DFT results

PBEsol at r2SCAN's lattice gives the (Cu_i–C_Si) defect complex in alpha-quartz O2Si (charge +2, C1 symmetry, local vibrational mode: the highest of 2) (remark: its lab check passed, but had no case like this) a harmonic wavenumber of 1516 cm-1.
DFT (PBEsol) gives the band of the Si-H stretch of SiH bonded to Ge and two Si (one mode per cell) at the reacting site before the step H* + H* → H2(g) (at two bonded surface atoms (Ge-H and Ge-H)) on H-covered Si(110) (1.3 nm² cell) a harmonic wavenumber of 2087 cm-1.
r2SCAN+rVV10 predicts that the band of the antisymmetric Si-N stretch of NH bonded to two Si (mixed with the bend of NH bonded to two Si; one mode per cell) at the reacting site after the step N-H* + MoF6 → N-MoF5* + HF on (0001) face of beta-Si3N4 carrying 6.0 NH2 sites and 6.0 NH sites per nm² (lateral cell size 1.5 nm²) (remark: such values missed their lab check in r2SCAN+rVV10; the product may have lower forms; less sure, as it couples to atoms that were held) has a harmonic wavenumber of 942 cm-1.
RPBE at r2SCAN's lattice gives the point defect H_i in monoclinic HfO2 (charge -1, C1 symmetry, local vibrational mode: the 3rd highest of 3) a harmonic wavenumber of 968 cm-1.